Computed values

compound; space group; case; theory; remark; defect formation enthalpy ΔH_f [eV]
HfIr3; Pm-3m; neutral Ir vacancy, 32-atom cell, Hf-rich; LDA; doubtful: it includes the strain energy of another functional's geometry; 2.57
zinc-blende SnC; F-43m; neutral C vacancy, 32-atom cell, Sn-rich; PBE; -; 2.47
molybdenum diboride; P6_3/mmc, #194; neutral B vacancy (site 2 of 3), 48-atom cell, B-rich; PET-OMat-S (machine-learned potential); -; 0.38
sodium iron arsenide; P4/nmm, #129; neutral Na antisite on the As site, 24-atom cell, from the pure elements; r2SCAN+rVV10; doubtful: it includes the strain energy of another functional's geometry; 2.15
Al2AsSb; P3m1; neutral As interstitial, 48-atom cell, from the pure elements; MACE-MPA-0 (machine-learned potential); -; 2.05
YTaO4; P21; neutral Y interstitial, 24-atom cell, from the pure elements; r2SCAN; doubtful: it includes the strain energy of another functional's geometry; 3.55
Zr5Al2C3; C2/m, #12; neutral Al vacancy, 30-atom cell, from the pure elements; r2SCAN+D3(BJ)-ATM; doubtful: it includes the strain energy of another functional's geometry; 2.79
In2Ga3AlSb6; P3m1, #156; neutral Al antisite on the In site (site 1 of 2), 36-atom cell, from the pure elements; PBE; -; -0.20
TaSn2S6; P-3m1, #164; neutral Sn antisite on the S site (site 1 of 3), 36-atom cell, from the pure elements; PBE; doubtful: it includes the strain energy of another functional's geometry; 1.90
cubic perovskite strontium chromite; -; neutral Sr vacancy, 40-atom cell, from the pure elements; r2SCAN; doubtful: it includes the strain energy of another functional's geometry; 8.23
Hf2NbTi3C6; C2/m, #12; neutral Ti vacancy (site 2 of 2), 24-atom cell, from the pure elements; PET-OMAD-S (machine-learned potential); -; 8.82
LaRhGe3; Fmm2, #42; neutral Ge antisite on the Rh site, under +1.2% of biaxial strain in the (110) plane (on the ordered crystal's own axes), 25-atom cell, from the pure elements; r2SCAN; doubtful: it includes the strain energy of another functional's geometry; 3.34